Simulation summary

Q: What does r²SCAN+rVV10 give for a free-standing (011) film of 8 cation layers cut from polar orthorhombic (Pca21) ZrO2 (polar axis c, with 4 H2O taken up on each face and 1 × (H⁺ taken off on the positive face and H⁺ added on the negative face) per 38 Å² cell) (remark: not checked against measurements)?
A: The mean Bader charge of H2O bound to no cations (at the polarization's negative face) is 0.00 e, the avg. H₂O–cation bond length (H₂O bound to 1 cation, negative polar face) is 2.42 Å and the mean q_Bader of H₂O bound to 1 cation (P− surface) is -0.01 e.

Q: What does r²SCAN+rVV10 give for a free-standing (110)-cut slab of CaF₂-type CeO₂ (Fm-3m) containing 8 cation planes (with 6 adsorbed H₂O per face in a 42 Å² surface unit cell) (remark: not checked against measurements)?
A: The average QTAIM charge of surface H₂O without cation coordination is -0.01 e, the mean cation–H₂O bond distance for 1-fold coordinated H₂O at the surface is 2.53 Å and the average Bader charge of surface H₂O bonded to 1 cation is -0.02 e.